First-principles data

compound, case, theory, remark, mean phonon-defect scattering rate (2 THz) [ns⁻¹], mean phonon-defect scattering rate (3 THz) [ns⁻¹], mean phonon-defect scattering rate (4 THz) [ns⁻¹], mean phonon-defect scattering rate (6 THz) [ns⁻¹], mean phonon-defect scattering rate (8 THz) [ns⁻¹], mean phonon-defect scattering rate (12 THz) [ns⁻¹]
zinc-blende silicon carbide, "point defect Mn_i, charge +1, defect conc. 1E20 cm-3, w/o free-carrier scattering", r²SCAN + T-matrix and Boltzmann transport, this method missed its lab check on dopants that give free carriers; the defect's scattering is probably a little low, 0.31, 1.8, 6.3, 36, 110, 120